Calculated properties

U4Te3O4 (I4/mmm), +1.5% uniaxial strain along [001] / HSE (remark: doubtful) / computed band gap Eg 0.00 eV
RhNi₄ (I4/mmm), +1% biaxial strain in the (001) plane / r²SCAN / computed band gap Eg 0.00 eV
osmium(IV) chloride (Cmmm) / LDA / computed band gap Eg 0.22 eV
Xe (Im-3m), at 3 GPa / DSH / computed band gap Eg 9.47 eV [experimental value: Xe (solid, Fm-3m) at ambient pressure: band gap = 9.33 eV]
Ti3S4Te2 (P-3m1), -0.75% biaxial strain in the (0001) plane / HSE06+D3(BJ) / computed band gap Eg 0.00 eV
Mg₂YSbO₆ (R3), +2.4% shear strain between [0001] and [1-100] / HSEsol / computed band gap Eg 5.23 eV
CdIn₂SiO₆ (R3), R3 order with 62% unlike pairs / DD-r²SCANH / computed band gap Eg 3.77 eV
cubic perovskite barium bismuth oxide, at 6 GPa / TM / computed band gap Eg 0.00 eV
diarsenic triselenide (C2/m), -1% uniaxial strain along [010] / optB88-vdW / computed band gap Eg 0.62 eV [experimental value: unstrained As2Se3 (amorphous): optical gap = 1.73 eV (300 K, bulk glass)]
BaPtHgGa2 (I-4m2) / AM05 / computed band gap Eg 0.00 eV
K2TaAlO6 (Fm-3m) / HISS / computed band gap Eg 0.00 eV
Pb3Mg2Se5 (R-3m), -1% biaxial strain in the (11-20) plane / HSE / computed band gap Eg 0.69 eV